{"formula": "lithium indium oxide", "sg": "R3m, no. 160", "xc": "PET-OMAD-S+D3(BJ) (machine-learned potential)", "average volume per atom [A^3/atom]": 11.1}
{"formula": "rubidium dichloroiodide", "sg": "P63/mmc, no. 194", "xc": "WC", "average volume per atom [A^3/atom]": 45.8}